Simulation summary

| Compound | System | Theory | Remark | Result |
|---|---|---|---|---|
| C dangling bond (backed by three Si, a C adatom over a second-layer C) with added NH2 near the interface of SiO2 on the polar faces of 4H-SiC | a-SiO2, 0.4 Å from interface 1 with the Si-terminated (0001) face of 4H-SiC | r²SCAN | one site in one model; the site was built around H, so may be tight; a lower structure may be missing; the passivant also bonds to other atoms; the defect moves or rebonds away from this site; not checked against measurements | passivation reaction energy (negative if exothermic) exchanging atoms with N2 molecules and H2 molecules (Fermi level at mid-gap of 4H-SiC) -1.56 eV; energy of passivation by NH3 with release of 1/2 H2 (exothermic if negative), Fermi level at mid-gap of 4H-SiC -0.57 eV |
| O vacancy with added NH near the interface of SiO2 on Si0.5Ge0.5(001) strained to Si | in the Si0.5Ge0.5, 0.3 Å away from interface 1 | HISS | one site in one model; not checked against measurements | passivation reaction energy (negative = exothermic) with N2 and H2 molecules as reservoirs, EF at mid-gap of Si0.5Ge0.5 -2.99 eV; passivation reaction energy (negative if exothermic) from NH3, releasing H2 (Fermi level at mid-gap of Si0.5Ge0.5) -1.76 eV |